[r2SCAN meta-GGA] NiAl (space group Pm-3m), interstitial Ar, most stable site, Ar next to 4 Ni and 2 Al: shortest argon-nickel distance = 2.12 angstrom, shortest argon-aluminum distance = 2.19 angstrom, shortest distance from Ar to any Al site of the undistorted host lattice = 1.59 angstrom